Within LDA, trigonal KSnAs in P3m1, trigonal is found to have a CBM effective mass of 0.09 mₑ.

Within r2SCAN+D3(BJ), orthorhombic tetraarsenic triselenide in Pnma, orthorhombic is found to have a volume of 28.4 Å³ per atom.